Formula & Space group & Case & Method & Remark & Result \\
\hline
hydroxylated anatase TiO2(001), with 4.7 terminal OH per nm² & - & surface Ti atom (bonded to 5 O, and to O of the adsorbate; 1.5 Å below the adsorbate-free surface's top heavy atom) beside intact adsorbed EtCOOH, coverage 0.78 per nm² & r2SCAN+rVV10 & the real surface's full reconstruction is left out & d$_{min}$(Ti–O) 1.87 Å; d$_{max}$(Ti–O) 2.04 Å; Ti–O(ads) bond length 2.01 Å \\
clean Ir(111) single-crystal surface & - & ordered monolayer of the phosphonic acid C6H7O3P (R-PO(OH)2 → RPO3* + H2, R = phenyl), surface density 5.24 molecules per nm², 2 in each cell & rev-vdW-DF2 & this kind of calculation missed its lab check; such changes were mostly too negative & Φ$_{coated}$ − Φ$_{uncoated}$ -2.20 eV \\
zinc blende ZnS & - & Co$_\text{Zn}$ & hybrid DFT (HSE06) & - & Co–S nearest-neighbour bond length for charge 0 2.32 Å; displacement of Co from the lattice site in charge state 0 0.02 Å; Co–S nearest-neighbour bond length for charge -1 2.29 Å; displacement of Co from the lattice site in charge state -1 0.13 Å \\
amorphous ternary oxide containing indium and gallium in a mole ratio of 2 to 1 & - & Ga atom (neighbours O at 1.91, 1.92, 1.94 and 2.08 Å; H at 1.65 Å; nearest metal In at 3.15 Å; 1.65 Å from the defect) at an O vacancy holding one H (charge -1; as H on metal; the missing O was bonded to 1 In and 2 Ga; nearest metals Ga at 1.8 Å, Ga at 2.0 Å, In at 2.4 Å, Ga at 2.8 Å and In at 3.1 Å) & HSE06 on r2SCAN geometries & such values missed their lab check; a learned potential made the glass; it may ionize in a larger cell; metals trap two of the electrons, and in HSE06 such forms are almost never as stable as charge +1 & ⁷¹Ga QCC (C_Q) 15.4 MHz; η (EFG) 0.82 \\
a single Pd adatom on Cu(110) & - & - & r2SCAN+rVV10 & - & shortest distance to an Cu atom at the most stable adsorption site 2.47 Å; h$_{ad}$ at the global-minimum site (zero at the clean surface's outermost atom) 1.26 Å; Bader charge in the most favourable adsorption site -0.31 e; adatom local spin magnetic moment, magnitude, by Hirshfeld analysis at the energetically most favorable site 0.00 Bohr magnetons \\
NH$_2$NH adsorbed on the Rh(211) surface with 1.7 preadsorbed EtCp ligands per nm² & - & slab cell with a surface area of 1.78 nm² & rev-vdW-DF2 & - & net adsorbate charge (Bader partitioning of the electron density) -0.20 e; adsorption-induced work function change -0.11 eV; highest adsorbate normal-mode frequency (harmonic approximation) 3354 cm-1 \\
gas-phase dissociation TeH(NHtBu)⁺ → Te(NHtBu) + H⁺ & - & - & ωB97M-V//ωB97X-D3(BJ) & not checked against measurements; the ion is at best metastable & dissociation energy D_0 8.45 eV \\
SiH$_3$Cl* → SiH$_3$* + Cl* on Si-terminated C54-TiSi$_2$(111) with preadsorbed C$_6$H$_6$ at 1.7 nm⁻² & - & slab cell with a surface area of 1.82 nm² & RPBE//rev-vdW-DF2 & not checked against measurements; a pose with a barely broken bond is lower; an adsorbed state may be short-lived & reaction energy with each species adsorbed separately -0.26 eV \\
amorphous ternary oxide containing indium and zinc in a mole ratio of 1 to 5 & - & O atom (bonded to 1 In and 2 Zn; to 1 In and 3 Zn without the defect; 1.50 Å from the defect) at an O vacancy holding two H (charge +2; as one H on metal and a hydroxyl; the missing O was bonded to 4 Zn; nearest metals Zn at 1.7 Å, Zn at 2.0 Å, Zn at 2.2 Å, Zn at 2.6 Å and In at 3.1 Å) & LAK on r2SCAN geometries & such values missed their lab check; a learned potential made the glass; includes a lasting rearrangement of the glass & oxygen-17 quadrupolar coupling C_Q 2.03 MHz \\
Si_2O≡Si dangling bond near the interface in Si(001)/SiO$_2$/HfO$_2$ & - & 0.6 Å into the Si from interface 1, the upper (001) face of Si against SiO2, total charge +1, reaction: Si-H → bare Si + H in a nearby bond & HISS & one path at one site in one model; the products have a lower arrangement; the same calculation in HSE06 missed its lab check & final-state energy relative to the neutral passivated site and a hole at the silicon valence-band edge 1.77 eV \\
the reaction Ni(EtCp)2(g) + 3/2 AlI3(g) → NiAl(s) + 1/2 AlI(g) + 7 C2H2(g) + 4 HI(g) & - & - & rev-vdW-DF2 & this method missed its lab check, putting depositions too far uphill & reaction energy without zero-point or thermal corrections 19.41 eV; Gibbs free energy of reaction at 200 °C and 1 bar partial pressure of each gas 11.61 eV; Gibbs free energy of reaction at 300 °C and 1 bar partial pressure of each gas 10.22 eV; Gibbs free energy of reaction at 400 °C and 1 bar partial pressure of each gas 8.83 eV \\
tetragonal (P42/nmc) ZrO$_2$ doped with 6.25 at.% Sn (cation basis) & - & ε$_{xx}$ = ε$_{yy}$ = -2% referred to the polar phase's (111) plane, this phase's own lowest-energy orientation, one SQS realization, Zr$_{30}$Sn$_2$O$_{64}$ & r2SCAN+rVV10 & - & volume per cation 33.60 Å^3; average in-plane stress (positive = tensile, negative = compressive) -2.6 GPa \\
amorphous In-Zn oxide (In:Zn = 1:3) & - & In atom (bonded to 6 O; 3.97 Å from the defect) at an O vacancy holding two H (charge +2; as one H on metal and a hydroxyl; the missing O was bonded to 3 In and 1 Zn; nearest metals Zn at 1.7 Å, In at 2.0 Å, In at 2.6 Å, In at 3.0 Å and In at 3.6 Å) & DFT (r2SCAN) & not checked against measurements; a learned potential made the glass; without the cell's charged background, about 0.2 eV higher per unit of positive charge; with the core hole its sign may differ & initial-state ΔBE(In 1s) vs. the In mean in the defect-free film 0.26 eV; In 1s binding energy shift in the initial-state approximation, relative to the same atom without the defect 0.07 eV \\
bare Mo(110) & - & band of the C-H stretch of CH3 bonded to Mo and Si (the 3rd highest in wavenumber of 3 such; one mode per cell) at the reacting site after the step SiHMe3 → SiMe3* + H*, 1.1 nm² cell & DFT (PBEsol) & not checked against measurements; the product may have lower forms & absolute IR intensity A per cell (E-field perpendicular to the surface) 0.2 km/mol \\
a-InGaZnO (In:Ga:Zn = 1:3:2) & - & Ga atom (bonded to 5 O at 1.84 to 2.08 Å), non-defective cell, melt-quench realization 6 & HSE06 on r2SCAN geometries & such values missed their lab check; a learned potential made the glass & ⁷¹Ga QCC (C_Q) -20.4 MHz \\
germanium-I & - & C$_\text{Ge}$–P$_\text{Ge}$, net magnetization 0 μB (q = +1), 1 μB (q = 0) & DFT (r2SCAN) & the pair isn't bound at some charges & offset ΔQ of the potential energy curve minima for charge states +1 and 0 6.46 amu^½ Å; maximum ionic displacement between the +1 and 0 charge states 0.72 Å \\
zircon-type hafnium silicate & - & N$_\text{O}$–V$_\text{O}$, lowest-energy structure taken separately for each charge & DD-r2SCAN & not checked against measurements & relaxation volume in charge state +2 with the Fermi level at the valence band maximum 4.5 Å^3; relaxation volume (charge state +2, electron reservoir at the CBM) 12.3 Å^3 \\
short-circuited Nb/o-Hf$_{0.5}$Zr$_{0.5}$O$_2$/Nb heterostructure (polar Pca2_1 phase, all layers (001)-oriented) & - & 8 cation planes thick, ordered alloy, bcc Nb strained to fit the film, abrupt single-domain model, polarization counted from cubic fluorite, at the interface that the polarization points toward & r2SCAN+rVV10 & not checked against measurements & areal density of Zr(film)–Nb(electrode) contacts 17.0 per nm²; smallest interatomic separation between film-side Zr and electrode-side Nb 2.90 Å; average Zr(film)–Nb(electrode) bond length 3.50 Å \\
surface reaction CHCO_ads → CH_ads + CO_ads at the Al/Ru-terminated (110) surface of RuAl & - & - & harmonic transition-state theory on RPBE//rev-vdW-DF2 & - & log10 k$_{fwd}$ (s⁻¹) at 200 °C 11.8; log10 k$_{fwd}$ (s⁻¹) at 300 °C 12.2; log10 k$_{fwd}$ (s⁻¹) at 400 °C 12.4; log10 of the reverse rate constant in s⁻¹ at 300 °C, per site at unit coverages -2.6 \\
rutile SnO2 & P42/mnm & Pt on Sn's site, charge +1, spin 1/2, about D2h symmetry, nucleus: Sn with 6 O at 2.06 to 2.07 Å, 5.87 Å from the atom with the most spin, mean of 4 alike & r2SCAN on HSE06 geometries & - & Voronoi atomic spin population ρ 0.000 electrons \\
C-type scandium oxide & - & migration of the K interstitial, path: the lowest for long-range travel, charge +1 & DFT (PBEsol) & not checked against measurements & diffusion barrier 1.84 eV \\
InAl3P4 & P-43m & Re on In's site, an ordered alloy & DFT (r2SCAN) & the spin is unsure & local magnetic moment on the Re atom in charge state -1, within its PAW sphere 0.42 Bohr magnetons \\
CF4 adsorbed on bare InP(110) & - & coverage 0.68 per nm², intact & r2SCAN+rVV10 & - & minimum nonbonded F(ads)···In(surf) distance 2.84 Å; largest-magnitude change in C-F bond length on adsorption (signed) 0.018 Å \\
reaction Cu(acac)* → Cu(CH3C(O)CHC(CH2)O)* + H* on Al/Cu-terminated θ-CuAl2(101) & - & acac: acetylacetonate & optB88-vdW//rev-vdW-DF2 & this method puts whole depositions too far uphill & reaction energy with each species adsorbed separately 0.26 eV \\